Q: What does HSE give for one C atom replacing Si in the vicinity of the SiO2/4H-SiC(1-100) interface (1.3 Å deep in the 4H-SiC at interface 2, bonded to 3 C atoms and 1 O atoms) (remark: one site in one model)?
A: The total spin magnetic moment (q = -2) is 0.00 μB, the d(C–C), shortest bond of the C atom, q = -2 is 1.594 Å and the IAO charge of the C atom, charge state -2 is -0.24 e.